Calculated properties

r2SCAN predicts that tetragonal CaPd$_2$GeSi (1 0 0) (space group #107) (6.3-Å-thick slab) has a computed band gap of 0.00 eV.
vdW-DF2 gives orthorhombic Hf$_2$ZrFe intermetallic (space group #36) a computed band gap of 0.00 eV.
r2SCAN predicts that tetragonal USiS (space group #129) has a computed band gap of 0.00 eV.
AM05 predicts that orthorhombic In$_3$Ga$_2$AsSb$_4$ (space group #44) has a computed band gap of 0.00 eV.
r2SCAN+SOC predicts that tetragonal Hf$_2$Zr$_3$C$_2$N$_3$ (1 1 0) (space group #139) (9.2-Å-thick slab) has a computed band gap of 0.00 eV.
HISS gives the (1 1 0) face of cubic Ca$_2$AgIn intermetallic (space group #225) (7.9-Å-thick slab) a computed band gap of 0.00 eV.
HSE06 predicts that a two-dimensional (2D) nanosheet of monoclinic Ti$_2$ZrMoSe$_8$ (titanium zirconium molybdenum selenide) (space group #12) (N = 2 layers) has a computed band gap of 0.00 eV.
r2SCAN gives tetragonal SrMgAg$_5$ intermetallic (space group #119) a computed band gap of 0.00 eV.
HSE03+SOC predicts that the (11-20) surface of BaMgAgGa (space group R3m) (4.7 Å film) has a computed band gap of 0.00 eV.
HISS predicts that the (0 0 1) face of monoclinic BaAgCrTe$_3$ (barium silver chromium telluride) (space group #11) (9.5-Å-thick slab) has a computed band gap of 0.00 eV.
PBEsol gives monoclinic HfZrV$_2$C$_3$N (space group #10) a computed band gap of 0.00 eV.
optPBE-vdW gives orthorhombic Ba$_2$CdP$_2$ (barium cadmium phosphide) (space group #36) a computed band gap of 0.73 eV.
HSE06 gives Hf3ZrPd4Ge4 (space group Cm) a computed band gap of 0.00 eV.
PBEsol+DMFT gives orthorhombic CrPt$_5$ intermetallic (space group #65) a computed band gap of 0.00 eV.
r2SCAN gives the (11-20) face of rhombohedral Ba$_2$Rh$_2$Zn intermetallic (space group #166) (4.4-Å-thick slab) a computed band gap of 0.00 eV.
r2SCAN predicts that the (10-10) face of trigonal MnNi$_3$Ga$_2$ intermetallic (space group #164) (14.0-Å-thick slab) has a computed band gap of 0.00 eV.
HSE06 gives the (0 1 0) face of monoclinic Zr$_2$Ti$_3$RuN$_6$ (zirconium titanium ruthenium nitride) (space group #12) (9.2-Å-thick slab) a computed band gap of 0.00 eV.
PBEsol predicts that the (0 1 0) face of monoclinic LaY$_2$Ni$_4$Zn$_2$ intermetallic (space group #12) (6.2-Å-thick slab) has a computed band gap of 0.00 eV.
ωB97X gives stannite-type Cu$_2$ZnSnS$_4$ a computed band gap of 5.96 eV.
r2SCAN gives monoclinic Y$_2$LuScO$_6$ (yttrium lutetium scandium oxide) (space group #14) a computed band gap of 4.41 eV.
PBEsol gives cubic Mg$_4$La$_4$Zn$_3$CdIn$_4$ (space group #215) a computed band gap of 0.00 eV.
PBEsol gives tetragonal K$_2$NaLiTe$_2$ (potassium sodium lithium telluride) (space group #115) a computed band gap of 2.20 eV.
revTPSS gives tetragonal SrMg$_4$Ge$_3$ (strontium magnesium germanide) (space group #123) a computed band gap of 0.00 eV.
optB88-vdW gives WCuAl (space group P3112) a computed band gap of 0.00 eV.